Calculated properties

## rhombohedral LaAlO3 (space group R-3c), N on O's site next to a vacancy of Al
r²SCAN results
E_bind (energy cost of separating the pair) for (N_O-V_Al)^• from N_O^••• + V_Al′′: 5.27 eV
E_bind (energy cost of separating the pair) for (N_O-V_Al)′′′ from N_O^× + V_Al′′′: -0.08 eV
E_bind (energy cost of separating the pair) for (N_O-V_Al)′′′′ from N_O′ + V_Al′′′: -0.94 eV